Computed values

compound	symmetry	method	crystal density [g/cm3]	decomposition energy (negative if stable) [meV per atom]	cohesive energy of the solid [eV atom⁻¹]	total DOS at the Fermi energy [per eV per atom]
Mn1 V3	R-3m	r2SCAN	6.66	38	4.38	0.77